| formula | case | method | remark | result |
|---|---|---|---|---|
| ferroelectric Pca2_1 Hf$_{0.5}$Zr$_{0.5}$O$_2$(001) film sandwiched between W(110) electrodes under short-circuit conditions | 8 cation planes thick, ordered alloy, bcc W strained to fit the film, abrupt single-domain model, polarization counted from cubic fluorite, at the interface that the polarization points toward | r²SCAN+rVV10 | not checked against measurements | interplanar distance from the film's interfacial cation layer to the nearest electrode plane 2.55 Å; first-layer buckling of the electrode 0.33 Å; σ$_{Bader}$ (electrode half next to the interface) -0.10 e/nm²; mean QTAIM charge of the outermost O atoms in the film -1.26 e; maximum height of the film's O atoms above its outermost cation plane 0.90 Å |
| ferroelectric Pca2_1 Hf$_{0.5}$Zr$_{0.5}$O$_2$(111) film sandwiched between Ru(0001) electrodes under short-circuit conditions | 6 cation planes thick, ordered alloy, hcp Ru strained to fit the film, abrupt single-domain model, polarization counted from cubic fluorite, with 1/2 N added for each outermost cation at its top interface, polarized toward the top interface, at the interface that the polarization points toward | r²SCAN+rVV10 | not checked against measurements | interplanar distance from the film's interfacial cation layer to the nearest electrode plane 2.90 Å; first-layer buckling of the electrode 0.16 Å; σ$_{Bader}$ (electrode half next to the interface) 3.47 e/nm²; mean QTAIM charge of the outermost N atoms in the film -1.14 e; mean QTAIM charge of the outermost O atoms in the film -1.27 e; maximum height of the film's N atoms above its outermost cation plane 1.78 Å |
| ferroelectric Pca2_1 Hf$_{0.5}$Zr$_{0.5}$O$_2$(001) film sandwiched between Mo(110) electrodes under short-circuit conditions | 8 cation planes thick, ordered alloy, bcc Mo strained to fit the film, abrupt single-domain model, polarization counted from cubic fluorite, with Al in place of all the outermost cations and 1/2 O removed for each outermost cation at its top interface, polarized away from the top interface, at the interface that the polarization points toward | r²SCAN+rVV10 | not checked against measurements; the film reconstructed here | interplanar distance from the film's interfacial cation layer to the nearest electrode plane 2.59 Å; first-layer buckling of the electrode 0.39 Å; σ$_{Bader}$ (electrode half next to the interface) 0.71 e/nm²; mean QTAIM charge of the outermost O atoms in the film -1.26 e; maximum height of the film's O atoms above its outermost cation plane 1.26 Å |
| wurtzite Al$_{0.67}$Sc$_{0.33}$N(0001) thin-film capacitor with its top and bottom Pt(111) electrodes shorted together | 8 cation planes thick, ordered alloy with zigzag chains of the rarer cation, at +2% biaxial strain, fcc Pt strained to fit the film, abrupt single-domain model, at the interface that the polarization points toward | r²SCAN+rVV10 | not checked against measurements | interplanar distance from the film's interfacial cation layer to the nearest electrode plane 2.33 Å; first-layer buckling of the electrode 0.30 Å; σ$_{Bader}$ (electrode half next to the interface) -4.91 e/nm²; mean QTAIM charge of the outermost N atoms in the film -2.15 e; maximum height of the film's N atoms above its outermost cation plane -0.33 Å |
| a shorted capacitor of polar (Pca21) Hf0.5Zr0.5O2 (001) between Ti-ended TiN(111) electrodes | 8 cation planes thick, ordered alloy, rock-salt TiN strained to fit the film, abrupt single-domain model, polarization counted from cubic fluorite, with 1/2 O added for each outermost cation at its top interface, polarized away from the top interface, at the interface that the polarization points away from | r²SCAN+rVV10 | not checked against measurements; the film became distorted at an interface | interplanar distance from the film's interfacial cation layer to the nearest electrode plane 2.82 Å; first-layer buckling of the electrode 0.12 Å; σ$_{Bader}$ (electrode half next to the interface) 8.99 e/nm²; mean QTAIM charge of the outermost O atoms in the film -1.41 e; maximum height of the film's O atoms above its outermost cation plane 1.66 Å |
| Pt(001)/P4mm-PbTiO$_3$(001)/Pt(001) junction in short circuit | 17 cation planes thick, ending in PbO, fcc Pt strained to fit the film, abrupt single-domain model, with Sr in place of all the outermost cations at its top interface, polarized away from the top interface, at the interface that the polarization points toward | r²SCAN+rVV10 | not checked against measurements | interplanar distance from the film's interfacial cation layer to the nearest electrode plane 2.63 Å; first-layer buckling of the electrode 0.07 Å; σ$_{Bader}$ (electrode half next to the interface) -2.02 e/nm²; mean QTAIM charge of the outermost O atoms in the film -1.16 e; maximum height of the film's O atoms above its outermost cation plane -0.43 Å |
| tetragonal PbTiO$_3$(001) film (space group P4mm) between two short-circuited SrO-terminated SrRuO$_3$(001) electrodes | 17 cation planes thick, ending in TiO2, cubic perovskite SrRuO3 strained to fit the film, abrupt single-domain model, with Al in place of all the outermost cations at its top interface, polarized toward the top interface, at the interface that the polarization points toward | r²SCAN+rVV10 | not checked against measurements | interplanar distance from the film's interfacial cation layer to the nearest electrode plane 1.85 Å; first-layer buckling of the electrode 0.06 Å; σ$_{Bader}$ (electrode half next to the interface) 1.24 e/nm²; mean QTAIM charge of the outermost O atoms in the film -1.53 e; maximum height of the film's O atoms above its outermost cation plane -0.04 Å |
| a shorted capacitor of wurtzite AlN (0001) between Ti-ended TiN(111) electrodes | 12 cation planes thick, rock-salt TiN strained to fit the film, abrupt single-domain model, at the interface that the polarization points toward | r²SCAN+rVV10 | not checked against measurements; the film reconstructed here | interplanar distance from the film's interfacial cation layer to the nearest electrode plane 2.26 Å; first-layer buckling of the electrode 0.00 Å; σ$_{Bader}$ (electrode half next to the interface) 4.60 e/nm²; mean QTAIM charge of the outermost N atoms in the film -2.41 e; maximum height of the film's N atoms above its outermost cation plane -0.63 Å |